{"compound": "AlPtRuZn (1 1 0)", "space_group": "F-43m", "system": "film 12.7 angstroms in thickness", "method": "hybrid DFT (HSE06)", "work function [eV]": 4.8}
{"compound": "Ta4NbIr5", "space_group": "P4/mmm", "system": "Ti substituting for Ta (site 2 of 2), 1 in 16", "method": "MACE-MPA-0 (machine-learned potential)", "substitution energy [eV]": -0.4}
{"compound": "rock-salt GaTe", "space_group": "Fm-3m", "system": "Se substituting for Te, 1 in 16", "method": "PET-OMat-S (machine-learned potential)", "substitution energy [eV]": -0.2}
{"compound": "Sb4SeTe5", "space_group": "Cm", "system": "neutral Te vacancy (site 2 of 5), 30-atom cell", "method": "M06", "remark": "doubtful", "calculated maximum bandgap in the neighbourhood of the Fermi energy [eV]": 1.175, "calculated HOMO-LUMO gap [eV]": 1.175}
{"compound": "RbSbTe2", "space_group": "R-3m", "system": "neutral interstitial F atom (F_i), 28-atom supercell, referenced to the pure elements", "method": "SCAN+rVV10", "remark": "doubtful: it includes the strain energy of another functional's geometry", "defect formation enthalpy ΔHf [eV]": -2.8}
{"compound": "Cd5ZnTe6", "space_group": "I222", "system": "Se substituting for Te (next to 3 Cd and 1 Zn), 1 in 12", "method": "MN12-SX", "calculated maximum bandgap in the neighbourhood of the Fermi energy [eV]": 1.091, "calculated HOMO-LUMO gap [eV]": 1.091}
{"compound": "Mg5Zr4 (1 1 0)", "space_group": "I4/mmm", "system": "film 13.9 angstroms in thickness", "method": "DFT (PBEsol)", "surface formation energy [J m-2]": 1.9}
{"compound": "orthorhombic copper germanium selenide", "system": "Li incorporated on the Ge sublattice (LiGe), 1 out of 5", "method": "PET-OMat-S (machine-learned potential)", "substitution energy [eV]": -0.9}
{"compound": "Hf5Nb4C6", "space_group": "P1", "method": "hybrid DFT (HSE06)", "calculated Eg [eV]": 0.0}
{"compound": "CoCuF6", "space_group": "C2/m", "system": "Ag incorporated on the Cu sublattice (AgCu), 1 out of 4", "method": "r²SCAN+rVV10", "remark": "doubtful", "a [angstrom]": 4.827, "unit-cell parameter b [angstrom]": 8.185, "unit cell dimension c [angstrom]": 4.824, "average nearest-neighbor distance at the 6-coordinate dopant site [angstrom]": 2.067, "volume change per atom [%]": 2.156}
{"compound": "yttrium bromide", "system": "neutral Y monovacancy (VY) in a sheet, 32-atom host supercell", "method": "DFT (r2SCAN)", "electron affinity [eV]": 6.2}
{"compound": "Mo4NbW5", "space_group": "P4/mmm", "method": "MACE-MPA-0 (machine-learned potential)", "remark": "without LO-TO splitting", "ω_max(Γ) [cm-1]": 263}
{"compound": "tungsten diselenide", "system": "2D sheet", "method": "DFT (r2SCAN)", "a [angstrom]": 3.314, "thickness excluding van der Waals radii [angstrom]": 3.322}
{"compound": "UV2O6", "space_group": "P-31m", "system": "Ga substituting for V, 1 in 6", "method": "DFT (PBEsol)", "a [angstrom]": 4.948, "unit cell dimension c [angstrom]": 4.764, "average nearest-neighbor distance at the 6-coordinate dopant site [angstrom]": 1.984, "volume change per atom [%]": -0.063}
{"compound": "Ag5Sn (1 0 0)", "space_group": "Cmmm", "system": "film 8.4 angstroms in thickness", "method": "DFT (r2SCAN)", "work function [eV]": 4.3}
{"compound": "Fe2Mn2Ni", "space_group": "Cm", "method": "optPBE-vdW", "electronic DOS in a window of about ±0.4 eV centered on the Fermi energy [states/eV per atom]": 1.479}